{"compound": "Ga5N2P2As", "space_group": "Imm2, #44", "method": "EV93", "conduction-band effective mass [mₑ]": 0.12}
{"compound": "ordered Ge0.25Si0.75", "space_group": "I-42d, #122", "system": "-3% uniaxial strain parallel to [100]", "method": "LC-ωPBE", "calculated lowest direct band-gap energy E_dir [eV]": 5.173, "E(ε) − E(0) [meV per atom]": 8.130, "longitudinal stress in uniaxial tension (+) or compression (−) [GPa]": -4.227}
{"compound": "Sb6GaP4As3", "space_group": "R3m, #160", "system": "with the lattice vectors of In6GaP4As3", "method": "DFT-r2SCAN", "remark": "without LO-TO splitting", "ω_max(Γ) [cm-1]": 281}
{"compound": "kesterite-type Cu2ZnGeS4", "method": "PET-MAD-S 1.6 (machine-learned potential)", "E_form [eV atom⁻¹]": -0.6}
{"compound": "AuSnAs", "space_group": "P3m1, #156", "method": "SevenNet-l3i5 (machine-learned potential)", "polycrystalline shear modulus in the Voigt-Reuss-Hill approximation [GPa]": 17.57, "Hill Young's modulus EH [GPa]": 48.45, "elastic modulus C11 [GPa]": 93.88, "elastic modulus C12 [GPa]": 51.15, "elastic modulus C13 [GPa]": 58.54, "elastic modulus C33 [GPa]": 77.63}
{"compound": "PbVO2H", "space_group": "P4/mmm, #123", "system": "with the lattice vectors of BaVO2H", "method": "DFT-r2SCAN", "remark": "doubtful", "lowest optical phonon frequency at Γ (imaginary shown as negative) [cm-1]": -212.6}
{"compound": "WTaGe2Si2", "space_group": "Cm, #8", "method": "DFT-r2SCAN", "density [g/cm3]": 10.63, "⟨dNN⟩ [Å]": 2.650, "lattice constant a [Å]": 8.766, "b-axis lattice constant [Å]": 3.297, "unit-cell edge length c [Å]": 6.605, "β angle of the conventional unit cell [deg]": 112.0}
{"compound": "anatase TiO2", "system": "+1.5% [100]/[001] shear strain", "method": "GFN1-xTB (tight binding)", "calculated lowest direct band-gap energy E_dir [eV]": 1.783, "measured": "unstrained TiO2 (anatase, I41/amd): smallest direct gap = 3.5 eV"}